When the etch step (*CH2)(*O)2SiF + H(g) → (*CH2)(*O)SiHF + *O• (H• breaking the Si-O back bond, from the Si side; CH2 in place of one of the site's O neighbours) on α-cristobalite SiO2(101) at a single-silanol coverage of 4.9 groups/nm² (periodic slab with a lateral area of 1.63 nm²) is calculated with r²SCAN+rVV10 (remark: this method missed its lab check on barriers; a lower path may exist; semilocal DFT tends to lower or remove radicals' barriers; the saddle may be that of another motion), the activation barrier relative to the adsorbed reactants is 2.10 eV, the ΔE‡ measured from the separated reactants is 2.01 eV, the backward barrier is 0.05 eV and the effective activation energy E_a,eff (greatest rise from any state to any later state) is 2.10 eV.
When the etch step (*Ge)2(*GeH)Ge(SH) + HF(g) → (*Ge)2(*GeH)GeF + H2S(g) (HF replacing SH) on (SH + H)/Ge(100)-(2×1) (one pair on each dimer, every SH on the same side of the row) (at the Ge whose 2.27 Å bond ruptures, initially bound to S at 2.27 Å and to Ge at 2.45, 2.46 and 2.51 Å, lateral cell area 1.28 nm²) is calculated with rev-vdW-DF2//r²SCAN+rVV10 (remark: r2SCAN+rVV10 missed its lab check on barriers), the activation barrier relative to the adsorbed reactants is 1.03 eV, the ΔE‡ measured from the separated reactants is 0.58 eV and the reverse activation energy relative to the adsorbed products is 0.65 eV.